Calculated properties

According to r2SCAN, the (101) surface of Sr2MnNbO6 in I4/m (ending in SrO over O and, on the other side, ending in O over Mn) has an average surface energy of the two slab faces of 1.55 J m-2 and a tensile surface stress averaged over both faces and all in-plane directions of -0.6 N/m.
At the r²SCAN+U level, the (100) surface of Ni4TiGeO8 in F-43m (ending in half a plane of Ni2O4 over Ge and, on the other side, ending in half a plane of Ni2O4 over Ti) shows an average surface energy of the two slab faces of 1.60 J m-2, a height of occupied surface states above the valence-band maximum (VBM) of 0.54 eV, an E_CBM − E_SS (lowest unoccupied surface state) of 0.22 eV and a tensile surface stress averaged over both faces and all in-plane directions of -0.5 N/m.
According to r²SCAN+rVV10, the (11-20) face of cinnabar-type HgO (outermost layer O, subsurface 2 Hg and, on the other side, outermost layer HgO2, subsurface 2 Hg) has an average surface energy of the two slab faces of 0.54 J m-2, a height of occupied surface states above the valence-band maximum (VBM) of 0.18 eV and a tensile surface stress averaged over both faces and all in-plane directions of 0.1 N/m.
According to r2SCAN, the (1 0 0) face of TiAu in P4/mmm, #123 (outermost layer Ti, subsurface Au and, on the other side, outermost layer Au, subsurface Ti) has an average surface energy of the two slab faces of 1.82 J m-2 and a tensile surface stress averaged over both faces and all in-plane directions of 1.5 N/m.
At the r2SCAN level, the (0 0 1) face of Ba2V2O7 in P-1, #2 (outermost layer O, subsurface O and BaO2 and, on the other side, outermost layer O, subsurface BaO3) shows an average surface energy of the two slab faces of 0.43 J m-2, a height of occupied surface states above the valence-band maximum (VBM) of 0.25 eV and a tensile surface stress averaged over both faces and all in-plane directions of 0.3 N/m.
According to r2SCAN, the (11-23) face of huntite-type YSc3(BO3)4 (outermost layer O, subsurface 2 O and B and, on the other side, outermost layer O, subsurface 3 O) has an average surface energy of the two slab faces of 1.11 J m-2, a height of occupied surface states above the valence-band maximum (VBM) of 0.87 eV, an E_CBM − E_SS (lowest unoccupied surface state) of 0.39 eV and a tensile surface stress averaged over both faces and all in-plane directions of 1.0 N/m.
At the r2SCAN level, the (010) surface of Ca2Pd2Ge in Fdd2 (ending in Ge over Ca and, on the other side, ending in Ca over 2 Pd) shows an average surface energy of the two slab faces of 1.11 J m-2 and a tensile surface stress averaged over both faces and all in-plane directions of 1.1 N/m.
According to r2SCAN, the (0 0 1) face of Co5Al3 in Cmmm, #65 (outermost layer Co3Al, subsurface Co2Al2 and, on the other side, outermost layer Co2Al2, subsurface Co3Al) has an average surface energy of the two slab faces of 2.33 J m-2 and a tensile surface stress averaged over both faces and all in-plane directions of 2.1 N/m.
At the r2SCAN level, the (1 0 0) face of Y2Ni3RhGa4 in P-4m2, #115 (outermost layer YNi2Ga2, subsurface YNiRhGa2 and, on the other side, outermost layer YNiRhGa2, subsurface YNi2Ga2) shows an average surface energy of the two slab faces of 1.59 J m-2 and a tensile surface stress averaged over both faces and all in-plane directions of 1.0 N/m.
At the r2SCAN level, the (110) surface of La6Ni6P17 in I-43m (ending in La2P5 over 2 P and, on the other side, ending in 2 P over 2 Ni) shows an average surface energy of the two slab faces of 1.21 J m-2 and a tensile surface stress averaged over both faces and all in-plane directions of 1.0 N/m.
At the r2SCAN level, the (1 0 1) face of Ba4LaO5 in I4, #79 (outermost layer Ba, subsurface O, Ba, O and La and, on the other side, outermost layer O, subsurface Ba and O) shows an average surface energy of the two slab faces of 0.50 J m-2 and a tensile surface stress averaged over both faces and all in-plane directions of 0.2 N/m.
According to r2SCAN, the (100) surface of Co2FeAl in P4/mmm (ending in 2 Co over FeAl and, on the other side, ending in FeAl over 2 Co) has an average surface energy of the two slab faces of 2.77 J m-2 and a tensile surface stress averaged over both faces and all in-plane directions of 2.3 N/m.
According to r2SCAN, the (1 0 0) face of TiRh4Zn2Al in P4/mmm, #123 (outermost layer Rh2ZnAl, subsurface TiRh2Zn and, on the other side, outermost layer TiRh2Zn, subsurface Rh2ZnAl) has an average surface energy of the two slab faces of 2.19 J m-2 and a tensile surface stress averaged over both faces and all in-plane directions of 2.6 N/m.
At the r2SCAN level, the (001) surface of LaFe2P2 in I4/mmm (ending in La over P and, on the other side, ending in P over 2 Fe) shows an average surface energy of the two slab faces of 1.35 J m-2 and a tensile surface stress averaged over both faces and all in-plane directions of -1.0 N/m.
According to r2SCAN, the (111) surface of ZrSb in P213 (ending in Zr over 3 Sb and, on the other side, ending in Sb over 3 Zr) has an average surface energy of the two slab faces of 1.29 J m-2 and a tensile surface stress averaged over both faces and all in-plane directions of 1.4 N/m.
According to r2SCAN, the (111) surface of Ni9AlB8 in Cmcm (ending in Ni (out of Ni3B2) over Ni and, on the other side, ending in Ni2B2 (out of Ni3B2) over Ni) has an average surface energy of the two slab faces of 2.25 J m-2 and a tensile surface stress averaged over both faces and all in-plane directions of 2.5 N/m.